DFT results

Si13C (Imm2), at 5 GPa / SCAN / calculated bandgap: 0.00 eV
tetragonal Rb2AuBr7 (I4/mmm) / evGW0@PBEsol / calculated bandgap: 3.02 eV
Ca2HfS4 (Pbam) / HSE06 / calculated bandgap: 2.35 eV
orthorhombic NaRuFeP2 (F222), F222 configuration / PBEsol (remark: doubtful: it relaxed to a cell whose proportions differ from the given one's by over 8%) / calculated bandgap: 0.00 eV